DFT results

| Crystal | Space group | Case | Theory | Remark | Result |
|---|---|---|---|---|---|
| TiSnS<sub>4</sub> | P-3m1 | Al incorporated on the Ti sublattice (AlTi), doped with 12.5% aluminum | r2SCAN+D3(BJ)-ATM | doubtful | net spin moment of the cell 1 μB |
| N<sub>5</sub>S<sub>5</sub>Cl | C2/c | C incorporated on the N sublattice (CN) (site 1 of 3), 1 out of 20 | rVV10 | - | net spin moment of the cell 1 μB; largest spin moment on one atom 0.164 μB |
| BaPbHgO<sub>2</sub>Br<sub>2</sub> | Cm | Li incorporated on the Hg sublattice (LiHg), 1 out of 4 | r²SCAN | - | net spin moment of the cell 1 μB; largest spin moment on one atom 0.207 μB |
| Cs<sub>2</sub>UO<sub>4</sub> | Cmmm | neutral U vacancy defect (VU), 28-atom simulation cell | r²SCAN | - | net spin moment of the cell 6 μB; largest spin moment on one atom 0.800 μB |
| ZnN6 | C2 | Si substituting for N (site 6 of 8), 1 in 48 | GGA-PBEsol | - | net spin moment of the cell 1 μB; largest spin moment on one atom 0.219 μB |
| Na<sub>2</sub>Ga<sub>2</sub>GeSe<sub>6</sub> | Fdd2 | Al incorporated on the Ge sublattice (AlGe), 1 out of 4 | GGA-PBEsol | doubtful: the moment doesn't fit the electron count, so bands are partly filled on this k-mesh | net spin moment of the cell 0.672 μB; largest spin moment on one atom 0.083 μB |
| BaCuP<sub>2</sub>O<sub>7</sub> | P-1 | Sr incorporated on the Ba sublattice (SrBa), 1 out of 4 | GGA-PBEsol | - | net spin moment of the cell 4 μB; largest spin moment on one atom 0.656 μB |
| wurtzite-stannite MgCu<sub>2</sub>SiS<sub>4</sub> | - | Rh incorporated on the Cu sublattice (RhCu), 1 out of 8 | r2SCAN+rVV10 | - | net spin moment of the cell 2 μB; largest spin moment on one atom 1.135 μB |
| cotunnite HfO<sub>2</sub> | Pnma | Gd incorporated on the Hf sublattice (GdHf), doped with 12.5% gadolinium | PBEsol+SOC | doubtful | net spin moment of the cell 6.364 μB; largest spin moment on one atom 6.695 μB; largest orbital moment on one atom, in size 0.011 μB |
| Cs3Li2Br5 | Cm | S substituting for Br (3-fold site), 1 in 15 | r2SCAN+D4 | - | net spin moment of the cell 1 μB; largest spin moment on one atom 0.616 μB |
| Mn<sub>2</sub>CoAl | F-43m | Au incorporated on the Al sublattice (AuAl), 1 out of 8 | GGA-PBEsol | doubtful: the moment doesn't fit the electron count, so bands are partly filled on this k-mesh | net spin moment of the cell 14.22 μB; largest spin moment on one atom 2.545 μB |
| γ-Ni<sub>2</sub>SiO<sub>4</sub> | - | Re incorporated on the Si sublattice (ReSi), 1 out of 8 | SCAN+rVV10 | doubtful | net spin moment of the cell 29 μB; largest spin moment on one atom 1.674 μB |
| ZrGe<sub>2</sub>N<sub>4</sub> | Cc | In incorporated on the Zr sublattice (InZr), doped with 25% indium | r²SCAN | - | net spin moment of the cell 1 μB; largest spin moment on one atom 0.554 μB |
| LuH3 | P-3c1 | neutral H vacancy (next to 9 H and 3 Lu), 24-atom cell | r²SCAN | doubtful: the cell isn't fully relaxed | net spin moment of the cell 0.125 μB; largest spin moment on one atom 0.008 μB |
| chalcopyrite AgGaS<sub>2</sub> | - | Ru incorporated on the Ga sublattice (RuGa), 1 out of 10 | r²SCAN | - | net spin moment of the cell 1 μB; largest spin moment on one atom 0.610 μB |
| arsenopyrite-type IrN<sub>2</sub> | - | Te incorporated on the Ir sublattice (TeIr), 1 out of 16 | mBEEF | doubtful | net spin moment of the cell 0.002 μB; largest spin moment on one atom 0.000 μB |
| alpha-MoO3 | Pnma | Ge substituting for O (site 1 of 3), 8.33% Ge | optPBE-vdW | doubtful | net spin moment of the cell 0.231 μB; largest spin moment on one atom 0.147 μB |
| CuAlSnSe<sub>4</sub> | I-4 | Bi incorporated on the Sn sublattice (BiSn), 1 out of 5 | GGA-PBEsol | - | net spin moment of the cell 0.957 μB; largest spin moment on one atom 0.085 μB |
| MgMoO<sub>4</sub> | C2/c | F incorporated on the O sublattice (FO) (2-fold site), 1 out of 24 | r²SCAN | - | net spin moment of the cell 1 μB; largest spin moment on one atom 0.494 μB |
| MgZn<sub>2</sub>Te<sub>3</sub> | Cmc2<sub>1</sub> | neutral Zn vacancy defect (VZn) (site 1 of 2), 24-atom simulation cell | EV93 | doubtful: the moment doesn't fit the electron count, so bands are partly filled on this k-mesh | net spin moment of the cell 1.44 μB; largest spin moment on one atom 0.211 μB |
| AuAsS<sub>4</sub> | P-1 | Ge incorporated on the As sublattice (GeAs), doped with 16.7% germanium | r2SCAN+D3(BJ) | doubtful | net spin moment of the cell 0.252 μB; largest spin moment on one atom 0.064 μB |
| delafossite LaCuO<sub>2</sub> | R-3m | Rh incorporated on the Cu sublattice (RhCu), 1 out of 8 | r²SCAN | - | net spin moment of the cell 2 μB; largest spin moment on one atom 1.585 μB |
| La<sub>2</sub>MoO<sub>6</sub> | P2<sub>1</sub>/c | neutral antisite Mo on the La sublattice (MoLa), 36-atom simulation cell | GGA-PBEsol | - | net spin moment of the cell 3 μB |
| SrSeO<sub>3</sub> | Pnma | Sb incorporated on the Se sublattice (SbSe), doped with 25% antimony | r2SCAN+rVV10 | doubtful | net spin moment of the cell 0.200 μB; largest spin moment on one atom 0.039 μB |